Computed values

DFT-PBEsol predicts that MgCdTe2 (space group P4/mmm) (-1% uniaxial strain along [001]) has a density of states within about 0.2 eV of the Fermi energy of 0.243 states/eV per atom, a Fermi velocity averaged over the Fermi surface of 4.233 10⁵ m/s, a strain energy E_s of 0.650 meV atom⁻¹ and a σ (uniaxial, tension positive) of -0.904 GPa. DFT-PBE predicts that Ta2NbCN2 (space group Pm) has a density of states within about 0.2 eV of the Fermi energy of 0.226 states/eV per atom, a G_H of 162.1 GPa and a Young's modulus (Voigt–Reuss–Hill average) of 408.2 GPa.